r²SCAN predicts that a neutral Zn vacancy (site 1 of 2) in Cd3Zn2SeTe4 [R3m] (40-atom cell, from the pure elements) (remark: doubtful) has an energy of formation of 2.53 eV.
r²SCAN gives a neutral mercury-on-nickel antisite defect in Hg4Ni [Im-3m, no. 229] (25-atom cell) an average outward relaxation of the first-neighbor shell around the defect of 0.135 Å and a maximum host-atom displacement Δr_max of 0.138 Å.
PBEsol gives a (110) film of Sr2PdAg (about 13 Å thick, with Au for the outermost Ag) a mean NN distance of 3.109 Å, a distance between the outermost atomic planes of 10.83 Å and a nearest-neighbour distance from a substitution site to the rest of the slab of 3.078 Å.
HSE06 predicts that NiMg6O8 [Fm-3m, no. 225] has a theoretical band gap Eg of 3.31 eV.
HSE03 predicts that a (11-20)-oriented surface of Al6Cu2CoRh [P3m1, no. 156] (6.1 Å film) has a work function of 4.62 eV.
PBEsol gives ZnPdRhFe [F-43m, no. 216] a net spin moment of 0.99 μB per atom.
HSE06 predicts that CuAuBa2As2 [P-6m2, no. 187] has a theoretical band gap Eg of 0.00 eV.
PBEsol predicts that Hf2Nb2C3 [C2/m] has a bulk elastic modulus of 221 GPa.
PBEsol gives Au2Cu7Ti [C2/m, no. 12] a ΔHf of -0.07 eV per atom.
SOGGA gives a neutral thorium monovacancy (6-fold site) in Th3N4 [R-3m, no. 166] (28-atom cell, N-rich) an energy of formation of 5.68 eV.
optB86b-vdW gives a (110)-oriented surface of HfGeO4 [I41/amd, no. 141] (11.8 Å film) (remark: doubtful: it includes the strain energy of another functional's geometry) a surface energy σ of 1.36 J m⁻².
PBEsol gives the (010) surface of K2PdF3Br [Amm2] (9.9 Å film) an E_vac − E_CBM of 3.92 eV.
Experiment gives InSb (zincblende, F-43m) a density of 5780 kg/m³ (298 K). PBEsol predicts that super-Cmcm InSb has a lattice parameter a of 6.032 Å, a unit-cell edge length b of 6.145 Å, a c lattice constant of 17.64 Å, a mass per unit volume of 7.211 g/cm3, a mean NN distance of 2.979 Å and a mean interatomic distance between indium and its 8 nearest neighbouring atoms of 3.203 Å.
HSE06 predicts that Ge substituting for Al (site 1 of 3) in GaAl2Sb3 [P2] (1 in 8) has a theoretical widest band gap in the vicinity of the Fermi level of 0.591 eV and a theoretical E_LUMO − E_HOMO of 0.000 eV.
r2SCAN+D3(BJ)-ATM predicts that a (100)-oriented surface of Zn3Mg2Se5 [I-4m2, no. 119] (8.1 Å film) (remark: doubtful: it includes the strain energy of another functional's geometry) has a surface energy σ of 0.55 J m⁻².
HSE06 predicts that Re substituting for Mn in RbMnO4 [Pnma] (1 in 4) has a lattice parameter a of 9.523 Å, a unit-cell edge length b of 6.097 Å, a c lattice constant of 7.822 Å, an average of the 4 shortest interatomic distances from the doping site of 1.718 Å and a relative variation of the volume per atom of 3.202 %.
r2SCAN+SOC gives the (11-20) surface of PtSbSe [P3m1] (3.9 Å film) (remark: doubtful) an electronic density of states near the Fermi level (within about 0.2 eV) of 0.762 states/eV per atom.
PBEsol gives a neutral Ru vacancy in WRu2Al [Fm-3m] (32-atom cell) an electronic density of states near the Fermi level (within about 0.4 eV) of 0.868 states/eV per atom.
HSE06 gives a (110)-oriented surface of In8CuAgNi2 [P422, no. 89] (13.9 Å film) a theoretical band gap Eg of 0.00 eV.
HSE06 predicts that lead replacing zirconium (14-fold site) in AlZr3N [Cmcm, no. 63] (8.33% Pb) has an electronic density of states near the Fermi level (within about 0.4 eV) of 0.396 states/eV per atom.
PBEsol gives tellurium replacing phosphorus (site 1 of 5) in BeP2 [C2/c, no. 15] (1 in 16) a theoretical widest band gap in the vicinity of the Fermi level of 0.541 eV and a theoretical E_LUMO − E_HOMO of 0.000 eV.
r²SCAN predicts that the (100) surface of La3Cu2Sn2 [Immm] (10.9 Å film) has a mean NN distance of 2.819 Å, a slab thickness between the outermost nuclei of 9.012 Å and a minimum interatomic distance of 2.382 Å.
PBEsol predicts that a (110)-oriented surface of ZnMg2N2 [I4/mmm, no. 139] (13.3 Å film) has an ionization potential of 4.37 eV.
PBEsol predicts that a (10-10)-oriented film of NbTa2P3 (about 10 Å thick ({11-20} on the underlying hexagonal axes), with Mo for the outermost Ta) has a work function of 4.33 eV.